Calculated properties

Formula  Symmetry  Case  Method  Remark  Surface energy γ [J m-2]
PdZn4  I4/m  (101) slab  r2SCAN  -  1.26
HfCuGa  P63/mmc  (20-23) slab  r2SCAN  -  1.89
MnCo4Ga5  P4/mmm  (203) slab  r2SCAN  -  1.88
TmAgPb  P-62m  (11-22) slab  r2SCAN  -  1.05
Sc3IrO  Cmcm  (130) slab  r2SCAN  -  1.28
NaPt4Ga2  P42/mnm  (211) slab  r2SCAN  -  1.28
Si2BP  I212121  (112) surface  r2SCAN  may be polar  1.53
V3MoO6  R3  (11-20) surface  r²SCAN+U  -  1.66
SbTe16Se7O56  Cm  (22-1) slab  r²SCAN+rVV10  -  0.45
benitoite (BaTiSi3O9)  -  (11-20) slab  r2SCAN  -  1.54
Fe3Co5  Cmmm  (112) slab  r2SCAN  -  2.77
K2CuP  Cmcm  (100) slab  r²SCAN+rVV10  -  0.38